Calculated properties

gas-phase dissociative ionization e⁻ + GaMe2(nBu) → GaMe2⁺ + nBu + 2 e⁻ by ωB97M-V//ωB97X-D3(BJ) (remark: not checked against measurements) => thermochemical threshold at 0 K 8.96 eV
Si–N bond cleavage by F⁻ in the silicon nitride cluster model Si(NH2)3-NHSi(OH)3 in aqueous solution, 1 M etchant, 3 more waters treated explicitly, associative channel by ωB97M-V/C-PCM//B3LYP-D4 (remark: this method missed its lab check; in ωB97M-V/SMD it lies below a neighboring minimum, so is no barrier from that side) => ΔG(separated reactants → TS2) at 25 °C (H transfer) 41.2 kJ/mol, Gibbs free energy of the fourth transition state (H transfer) relative to the separated reactants at 25 °C 42.1 kJ/mol
WF6 on Ge(100)-(2×1) with each dimer atom capped by a single Cl, associative (non-dissociative) adsorption at 0.78 nm⁻² by r²SCAN+rVV10 => E_def(surface) 0.06 eV, molecular deformation energy on adsorption 0.00 eV, interaction energy of the deformed adsorbate and surface -0.36 eV, non-local van der Waals contribution to the adsorption energy -0.26 eV
OH-terminated amorphous SiO2 (4.1 OH nm⁻²), inhibitor layer of (dimethylamino)dimethyl(3,3,3-trifluoropropyl)silane (bound by SiMe2(C2H4CF3)(NMe2) + H* → SiC5H10F3* + C2H7N), 1.45 nm² of surface per supercell by r²SCAN+rVV10 (remark: this method missed its lab check on layers' densities and losses; one patch of a glass that a learned potential made; the slab has a lower form) => reaction energy per additional molecule on increasing the coverage from 0 to 0.7 nm⁻² -1.22 eV, reaction energy per additional molecule on increasing the coverage from 0.7 to 1.4 nm⁻² -1.17 eV, reaction energy per additional molecule on increasing the coverage from 1.4 to 2.1 nm⁻² -1.05 eV, reaction energy per additional molecule on increasing the coverage from 2.1 to 2.8 nm⁻² -0.65 eV
bare W(110), reaction Hf(NMe2)4 → C8H23HfN4* + H* (by C-H scission; Hf(NMe2)4 = tetrakis(dimethylamido)hafnium) at a full inhibitor layer of methanethiol (bound by MeSH → CH3S* + ½ H2; 8.1 per nm²), 1.48 nm² cell by r²SCAN+rVV10 (remark: not checked against measurements) => transition-state energy relative to the separated reactants 2.61 eV, barrier height measured from the adsorbed state 3.40 eV, ΔETS = ETS(with inhibitor) − ETS(without inhibitor), best site on each surface 6.22 eV
interstitial H near the interface of amorphous HfO2 on amorphous In3GaZn2O8, 3.0 Å into the amorphous In3GaZn2O8 from interface 1, bonded to 1 O at charge +1, bonded to 1 Hf + 1 Zn at charge -1, Fermi level at the VBM of amorphous In3GaZn2O8, against H2 molecules by HISS (remark: one site in one model; not checked against measurements) => ΔHf (q = +1) -3.51 eV, ΔHf (q = 0) 2.39 eV
a-Si3N4 slab terminated by NH2 (4.3 nm⁻²) and NH (4.3 nm⁻²), reaction [C4H7O2]* + MoO2Cl2 → Cl* + [C4H7O2]MoO2Cl at a full inhibitor layer of butanoic acid (bound by nPrCOOH + NH2* → C4H7O2* + NH3; 4.3 per nm²), less one molecule per cell,, at a gas pressure of 10 Pa, in a 1.16 nm² simulation cell by transition-state theory on rev-vdW-DF2//r²SCAN+rVV10 (remark: not checked against measurements; an unconfirmed saddle; its edge-sharing tetrahedra may be unusually reactive; one patch of a glass that a learned potential made; the slab has a lower form; with estimated vibrations) => base-10 logarithm of the per-site net rate in s⁻¹ at 250 °C, assuming no competing reactions -9.9, base-10 logarithm of the per-site net rate in s⁻¹ at 400 °C, assuming no competing reactions -7.8, base-10 logarithm of the per-site net rate in s⁻¹ at 550 °C, assuming no competing reactions -6.5
cleavage of SiH3SiHSiH3* into SiH3SiH* and SiH3* on PtSi(011) terminated by Si (axis convention b < a < c) by RPBE//rev-vdW-DF2 (remark: an earlier saddle may be higher) => Ea from the adsorbed reactant 0.98 eV
gaseous SiF2(NEtMe)⁻, singlet, anion of: (ethylmethylamido)difluorosilicon by ωB97X-D3(BJ) => Si Hirshfeld charge -0.03 e, Hirshfeld net atomic charge on each fluorine -0.30 e, NMeEt ligand charge (Hirshfeld) -0.36 e
amorphous In-Ga-Zn oxide (In:Ga:Zn = 1:1:2), In atom (with a share of the trapped electrons; neighbours O at 2.13, 2.13 and 2.26 Å; nearest metal Zn at 2.71 Å; 2.75 Å from the defect) at interstitial H (charge -1; as a hydroxyl; nearest metals In at 2.5 Å, In at 2.6 Å, In at 2.8 Å, Zn at 2.8 Å and Ga at 3.0 Å) by HSE06 on r²SCAN geometries (remark: such values missed their lab check, which had only other elements; a learned potential made the glass; metals trap two of the electrons, and in HSE06 such forms are almost never as stable as charge +1; includes a lasting rearrangement of the glass) => indium-115 quadrupolar coupling C_Q -438 MHz, asymmetry parameter η of the electric field gradient tensor 0.53
gaseous GaH3(AsH3), name: (arsine)trihydridogallium by binary-encounter-Bethe (BEB) theory on Hartree-Fock orbitals with an ωB97M-V threshold (remark: not checked against measurements) => Maxwellian electron-impact ionization rate coefficient at Te = 2 eV 3.1e-16 m³/s, Maxwellian electron-impact ionization rate coefficient at Te = 3 eV 2.5e-15 m³/s, Maxwellian electron-impact ionization rate coefficient at Te = 5 eV 1.6e-14 m³/s, Maxwellian electron-impact ionization rate coefficient at Te = 10 eV 7.5e-14 m³/s
antipolar orthorhombic (Pbca) ZrO2 with Ni on 3.12% of the cation sites and compensating vacancies on 1.56% of the O sites, stress-free, one quasi-random Zr31NiO63 cell by r²SCAN+rVV10 => average QTAIM atomic charge of Ni 1.30 e, average QTAIM atomic charge of Zr 2.69 e, average QTAIM atomic charge of O -1.34 e